Computed values

complex of one oxygen vacancy and 2 hydrogen atoms near the a-HfO₂/a-In₂O₃ interface, in the amorphous In₂O₃, 2.4 Å away from interface 1; DFT-HSE06 (remark: one site in one model; shallow levels aren't counted; the passivant doesn't stay bonded at the defect; a nearby site is lower; a lower state of another sort isn't counted); stable defect charge from VBM to CBM of amorphous In₂O₃: 4 e